{"formula": "In3AlN3P", "sg": "P3m1, trigonal", "case": "(11-20) facet, film thickness 8.9 Å", "xc": "PBEsol", "conduction band minimum below the vacuum level [eV]": 4.55}
{"formula": "ScTiGe4", "sg": "Amm2, orthorhombic", "case": "(010) facet, film thickness 3.7 Å", "xc": "PBEsol", "electronic density of states near the Fermi level (within about 0.2 eV) [states/eV per atom]": 0.496}